CaYAuTe3 (No. 63) by r2SCAN+rVV10 → E_f -1.3 eV atom⁻¹
Sr2Mn3(HPO4)2(PO4)2 (No. 14) by r2SCAN+U → E_f -2.6 eV atom⁻¹
Ag2CuPdF6 (No. 14) by r2SCAN+U → E_f -1.5 eV atom⁻¹
SrNiPtGa2 (No. 129) by r²SCAN → E_f -0.7 eV atom⁻¹
Ca3CeTh2P6 (C2/m) by r2SCAN+rVV10 → E_f -1.6 eV atom⁻¹
SrCaNiSi (R3m) by r2SCAN+rVV10 → E_f -0.4 eV atom⁻¹
C15H9BrMnN3O3 (P-1) by r2SCAN+rVV10 → E_f -0.2 eV atom⁻¹
KMgMnCl6 (No. 15) by r2SCAN+U+rVV10 → E_f -1.8 eV atom⁻¹
Cs3EuSb2O6 (P-3m1) by r²SCAN → E_f -2.0 eV atom⁻¹
Y3Cu8Zn3 (No. 71) by r²SCAN → E_f -0.2 eV atom⁻¹
BaCaSi (No. 62) by r²SCAN → E_f -0.5 eV atom⁻¹
LiUF5 (No. 88) by r2SCAN+U → E_f -3.8 eV atom⁻¹
FeVTe4 (No. 31) by r2SCAN+rVV10 → E_f -0.3 eV atom⁻¹
SrTa3Se6 (P63/mcm) by r2SCAN+rVV10 → E_f -1.2 eV atom⁻¹
Sr6S5 (No. 12) by r2SCAN+rVV10 → E_f -2.2 eV atom⁻¹
Rb4BrClF2 (No. 74) by r2SCAN+rVV10 → E_f -2.5 eV atom⁻¹
Sr2Ni4Sn3Sb (No. 115) by r²SCAN → E_f -0.4 eV atom⁻¹
Cu5ZnGa2 (No. 139) by r²SCAN → E_f -0.1 eV atom⁻¹
Pr2Ni2In (No. 127) by r²SCAN → E_f -0.4 eV atom⁻¹
LiThAlSi2 (I-4m2) by r²SCAN → E_f -0.5 eV atom⁻¹
YMg2Cr3S8 (R-3m) by r²SCAN → E_f -1.4 eV atom⁻¹
Li2EuGeSe2S2 (No. 5) by r²SCAN → E_f -1.3 eV atom⁻¹
Fr5TlF6 (No. 12) by r²SCAN → E_f -2.6 eV atom⁻¹
LaRhSbO (P4/nmm) by r²SCAN → E_f -2.0 eV atom⁻¹
LaBiSe3 (No. 11) by r2SCAN+rVV10 → E_f -1.4 eV atom⁻¹
C34H28CoN4O10 (P-1) by r2SCAN+rVV10 → E_f -0.3 eV atom⁻¹
KNa2NpCl6 (R3) by r2SCAN+rVV10 → E_f -2.3 eV atom⁻¹
Tl2Pu2Cl7 (No. 65) by r2SCAN+rVV10 → E_f -2.0 eV atom⁻¹
HfTiIr (No. 74) by r²SCAN → E_f -0.8 eV atom⁻¹
Sr2Rh4Bi3 (No. 64) by r²SCAN → E_f -0.4 eV atom⁻¹
Bi4As3 (R-3m) by r2SCAN+rVV10 → E_f 0.1 eV atom⁻¹
LaRh3 (No. 194) by r²SCAN → E_f -0.6 eV atom⁻¹